Computed values

| Crystal | Symmetry | Case | Theory | Theoretical bandgap energy [eV] |
|---|---|---|---|---|
| tetragonal intermetallic SrRuSn<sub>3</sub>(100) surface | I4mm | slab thickness = 7.2 Å | r2SCAN+SOC | 0.00 |
| Ca3RhSn3 | C2/m | - | HSE06 | 0.00 |